First-principles data

Crystal	System	Method	Remark	Share of the conduction band edge on Be [%]	Spin splitting of the conduction band edge (minority minus majority) [eV]
heavily Be-doped 4H-SiC (P6_3mc) with 2.78% substitution on the Si sublattice (1.3×10²¹ cm⁻³)	dopants: neutral and periodic, site: hexagonal, neighbors: 4 C, lattice: undoped r2SCAN, site symmetry: 3m, SOC: off	r2SCAN	not checked against measurements; another form is close in energy, and other methods may prefer it	0.2	0.006